{"compound": "Sc3InS", "space_group": "Pm-3m", "system": "neutral H interstitial, 40-atom cell", "method": "EV93", "density of electronic states g(E) within roughly 0.4 eV on either side of the Fermi level [states/eV per atom]": 0.608}
{"compound": "PtCaP", "space_group": "No. 198", "system": "neutral oxygen interstitial, supercell of 24 atoms", "method": "r2SCAN", "density of electronic states g(E) within roughly 0.4 eV on either side of the Fermi level [states/eV per atom]": 0.327}
{"compound": "BiNiLa", "space_group": "No. 194", "method": "PBEsol", "density of electronic states g(E) within roughly 0.4 eV on either side of the Fermi level [states/eV per atom]": 0.553}
{"compound": "VTi2Zr2C5", "space_group": "No. 166", "system": "neutral vanadium vacancy defect, supercell of 40 atoms", "method": "LAK", "density of electronic states g(E) within roughly 0.4 eV on either side of the Fermi level [states/eV per atom]": 0.248}
{"compound": "Zn2Ca3Sr", "space_group": "No. 99", "method": "PBEsol", "density of electronic states g(E) within roughly 0.4 eV on either side of the Fermi level [states/eV per atom]": 0.829}
{"compound": "Pd2CuIn4", "space_group": "R-3m", "system": "neutral In vacancy (6-fold site), 28-atom cell", "method": "PBEsol", "density of electronic states g(E) within roughly 0.4 eV on either side of the Fermi level [states/eV per atom]": 0.452}
{"compound": "ZnPd2V", "space_group": "No. 123", "system": "neutral vanadium vacancy defect, supercell of 32 atoms", "method": "r2SCAN", "density of electronic states g(E) within roughly 0.4 eV on either side of the Fermi level [states/eV per atom]": 0.681}
{"compound": "SbAs2Se6", "space_group": "No. 15", "method": "r2SCAN", "density of electronic states g(E) within roughly 0.4 eV on either side of the Fermi level [states/eV per atom]": 0.307}
{"compound": "NiRu2B2", "space_group": "No. 127", "system": "substitutional platinum impurity at the nickel site, 1/8 substitution", "method": "r2SCAN", "density of electronic states g(E) within roughly 0.4 eV on either side of the Fermi level [states/eV per atom]": 0.620}
{"compound": "La2Ru2GeSi", "space_group": "P4mm", "system": "neutral Ru interstitial, 24-atom cell", "method": "optB88-vdW", "density of electronic states g(E) within roughly 0.4 eV on either side of the Fermi level [states/eV per atom]": 0.631}
{"compound": "Mg2Au", "space_group": "Pnma", "method": "HSE06", "density of electronic states g(E) within roughly 0.4 eV on either side of the Fermi level [states/eV per atom]": 0.289}
{"compound": "Zr4V2C3N3", "space_group": "P3m1", "system": "neutral C vacancy (site 2 of 3), 36-atom cell", "method": "r2SCAN", "remark": "doubtful", "density of electronic states g(E) within roughly 0.4 eV on either side of the Fermi level [states/eV per atom]": 0.358, "spin polarization near the Fermi level [%]": 34.96, "total magnetization of the cell [μ_B]": 6.642, "maximum site-projected spin moment [μ_B]": 1.554}
{"compound": "La2SbTe3", "space_group": "No. 129", "system": "substitutional phosphorus impurity at the tellurium site (site 1 of 3), doped with 8.33% phosphorus", "method": "r2SCAN", "density of electronic states g(E) within roughly 0.4 eV on either side of the Fermi level [states/eV per atom]": 0.243}
{"compound": "Zn3Zr2Sc", "space_group": "No. 123", "system": "neutral zirconium vacancy defect, supercell of 24 atoms", "method": "mBEEF", "density of electronic states g(E) within roughly 0.4 eV on either side of the Fermi level [states/eV per atom]": 0.786}
{"compound": "Sc3GeS2", "space_group": "No. 164", "method": "HSE06", "density of electronic states g(E) within roughly 0.4 eV on either side of the Fermi level [states/eV per atom]": 0.299}
{"compound": "Zn3Rh4Sb", "space_group": "No. 139", "system": "substitutional lead impurity at the antimony site, 1/4 substitution", "method": "MS1", "density of electronic states g(E) within roughly 0.4 eV on either side of the Fermi level [states/eV per atom]": 0.260}
{"compound": "AgNi3Co4", "space_group": "No. 115", "system": "substitutional palladium impurity at the cobalt site (site 3 of 3), 1/16 substitution", "method": "r2SCAN", "density of electronic states g(E) within roughly 0.4 eV on either side of the Fermi level [states/eV per atom]": 0.911, "spin polarization near the Fermi level [%]": -69.81, "total magnetization of the cell [μ_B]": 35.87, "maximum site-projected spin moment [μ_B]": 2.005}
{"compound": "Zn4Zr5Sc", "space_group": "No. 123", "method": "PBEsol", "density of electronic states g(E) within roughly 0.4 eV on either side of the Fermi level [states/eV per atom]": 0.810}
{"compound": "YScSb2", "space_group": "R-3m", "system": "Hf substituting for Y, 1 in 7", "method": "MS1", "density of electronic states g(E) within roughly 0.4 eV on either side of the Fermi level [states/eV per atom]": 0.188}
{"compound": "Pt2Si (diplatinum silicide)", "space_group": "No. 139", "system": "substitutional antimony impurity at the platinum site, doped with 6.25% antimony", "method": "OFR2", "density of electronic states g(E) within roughly 0.4 eV on either side of the Fermi level [states/eV per atom]": 0.371}
{"compound": "ZrS (zirconium monosulfide)", "space_group": "No. 129", "method": "optB86b-vdW", "density of electronic states g(E) within roughly 0.4 eV on either side of the Fermi level [states/eV per atom]": 0.616}
{"compound": "Pt9Mg2Sb", "space_group": "No. 123", "system": "neutral platinum vacancy defect (site 2 of 4), supercell of 24 atoms", "method": "HSE06", "density of electronic states g(E) within roughly 0.4 eV on either side of the Fermi level [states/eV per atom]": 0.440}
{"compound": "Hf5Si3", "space_group": "No. 193", "system": "substitutional iron impurity at the silicon site, 1/12 substitution", "method": "r²SCAN+rVV10", "density of electronic states g(E) within roughly 0.4 eV on either side of the Fermi level [states/eV per atom]": 0.513, "spin polarization near the Fermi level [%]": -0.98, "total magnetization of the cell [μ_B]": 2.55, "maximum site-projected spin moment [μ_B]": 2.515}
{"compound": "A15 IrCr3", "system": "substitutional aluminum impurity at the iridium site, 1/8 substitution", "method": "r²SCAN+rVV10+SOC", "density of electronic states g(E) within roughly 0.4 eV on either side of the Fermi level [states/eV per atom]": 1.167}